Simulation summary

| formula | space group | theory | result |
|---|---|---|---|
| monoclinic Pb<sub>3</sub>Se<sub>4</sub> | P2 | r2SCAN+rVV10 | enthalpy of formation -0.55 eV per atom |
| monoclinic Co<sub>2</sub>Ni<sub>4</sub>B | P2<sub>1</sub>/c | r²SCAN | enthalpy of formation -0.11 eV per atom |
| tetragonal silica | I-42d | r2SCAN+rVV10 | magnetic moment 0.00 μB/atom |
| Co3AlTiO8 | R-3m | HSE | atomic volume 9.3 Å³/atom |
| tetragonal titanium monosilicide | I4<sub>1</sub>/amd | r²SCAN | atomic volume 14.8 Å³/atom |
| orthorhombic CuMnCrO<sub>4</sub> | Imma | HSE | calculated energy gap 0.98 eV |
| monoclinic PtSb<sub>2</sub>S<sub>4</sub> | P2<sub>1</sub>/c | r2SCAN+rVV10 | atomic volume 25.4 Å³/atom |
| Na2RuSbO6 (0001) | R-3, No. 148 | r²SCAN | surface energy γ 0.36 J m⁻² |
| Ag2MnCO2F6 | P-1, No. 2 | HSE | calculated direct gap E<sub>g</sub>^dir 3.58 eV |
| tetragonal silver tetraiodozincate | I-4 | derived from r2SCAN and from the RPA on the volume (on r2SCAN's orbitals) | contraction due to the RPA correction 3.5 % |
| tetragonal LiMn<sub>2</sub>GaGe<sub>2</sub> | P4mm | r²SCAN | calculated energy gap 0.00 eV |
| triclinic AuSb<sub>4</sub>P<sub>5</sub> | P1 | r2SCAN+rVV10 | atomic volume 24.6 Å³/atom |